Simulation summary

| crystal | space group | system | theory | result |
|---|---|---|---|---|
| monoclinic Sc2CrS4 | C2/m | - | r2SCAN meta-GGA | density of electronic states g(E) within roughly 0.2 eV on either side of the Fermi level 0.151 states/eV per atom; spin polarisation near the Fermi level 61.60 %; maximum local spin moment 3.497 Bohr magnetons |
| famatinite Cu3SbS4 | I-42m | +1.6% biaxial strain in the (100) plane | DFT (PBEsol) | density of electronic states g(E) within roughly 0.2 eV on either side of the Fermi level 0.281 states/eV per atom; strain energy Es 2.456 meV atom⁻¹; mean in-plane stress σ∥ (positive = tensile) 1.280 GPa |
| trigonal ZrTiSe3Te | P3m1 | - | DFT-LDA | density of electronic states g(E) within roughly 0.2 eV on either side of the Fermi level 0.257 states/eV per atom |
| orthorhombic ZrGaInAl | Pmmm | - | HSE12s | density of electronic states g(E) within roughly 0.2 eV on either side of the Fermi level 0.452 states/eV per atom; Fermi-surface average of vF 6.782 10⁵ m/s |